According to r2SCAN, a Li_Hg center (next to 2 Se and 2 Te) in Cd2Hg4Se3Te3 (Cm) (sublattice concentration 1/12) has a substitution energy E_sub of -1.14 eV.